DFT results

Task: estimate the r²SCAN shifted to the HSE06 gap result for TlErCr2O8 (#164).
Answer: static refractive index n(0) 2.00, high-frequency dielectric constant ε∞ 3.99, optical constant n at 589 nm 2.08, zero-frequency electronic birefringence Δn(0) 0.018, birefringence (λ = 589 nm) 0.006 and Abbe number Vd 16

Task: estimate the r²SCAN shifted to the HSE06 gap result for Cd2(OH)3Cl (#62).
Answer: static refractive index n(0) 1.68, high-frequency dielectric constant ε∞ 2.84, optical constant n at 589 nm 1.71, zero-frequency electronic birefringence Δn(0) 0.012, birefringence (λ = 589 nm) 0.014 and Abbe number Vd 41

Task: estimate the r²SCAN+rVV10 shifted to the HSE06 gap result for Rb3Nb2S11 (#14).
Answer: static refractive index n(0) 2.32, high-frequency dielectric constant ε∞ 5.40, optical constant n at 589 nm 2.55, zero-frequency electronic birefringence Δn(0) 0.131, birefringence (λ = 589 nm) 0.141 and energy at which direct absorption first reaches 1 per micrometre 2.38 eV

Task: estimate the r²SCAN+rVV10 shifted to the HSE06 gap result for C18H14ClNO4 (#2).
Answer: static refractive index n(0) 1.76, high-frequency dielectric constant ε∞ 3.10, optical constant n at 589 nm 1.80, zero-frequency electronic birefringence Δn(0) 0.222, birefringence (λ = 589 nm) 0.247 and Abbe number Vd 26